| Formula | Case | Theory | Remark | Result |
|---|---|---|---|---|
| first intermediate of aqueous Si-N bond cleavage by H2O, assisted by H$_3$PO$_4$, in Si(NHSiH$_3$)$_2$F-NHSiH$_3$ (silicon nitride cluster model) | 3 further explicit waters, etchant at 1 mol/L, associative path; at this point: adduct | ωB97M-V/SMD//B3LYP-D4 | - | Wiberg bond order between the central Si and the leaving N 0.70; intrinsic atomic orbital (IAO) charge on the Si center 1.76 e; IAO partial charge of the leaving nitrogen atom -1.16 e; Si-O WBO (newly formed bond) 0.40 |
| SiClF on CsCl-type RuSi(110) terminated by both Ru and Si | - | rev-vdW-DF2 | this method missed its lab check | E$_{form}$ using HF, SiH$_4$, HCl and H$_2$ gases as references -3.07 eV |
| 2-cation-layer brookite TiO$_2$(100) slab in vacuum | Miller indices referred to a 9.2 × 5.4 × 5.1 Å cell, clean surface | r2SCAN+rVV10 | not checked against measurements; the film left that phase as it relaxed, and what it became depends on the search | cation interlayer distance d_1,2, counted from the surface and averaged over the two sides of the slab 1.946 Å |
| H$_3$PO$_4$-aided reaction of Si(NHSiH$_3$)$_2$F-NHSiH$_3$ (SiN cluster model) with liquid water to break the Si-N bond | 1 M etchant, 3 more waters treated explicitly, associative channel | LC-ωPBE-D3(BJ)/SMD//B3LYP-D4 | this method missed its lab check; the vibrations don't confirm a saddle | G(TS1) − G(separated reactants) for Si–O formation at 25 °C 40.7 kJ mol⁻¹ |